First-principles data

With r²SCAN+rVV10+SOC, we obtain for Mg-site Pb (next to 8 Pt and 4 Zn) in intermetallic Mg$_{3}$Pt$_{4}$Zn in No. 12 (substituted fraction x = 1/12) (remark: doubtful: it includes the strain energy of another functional's geometry) a substitution energy of 2.3 eV.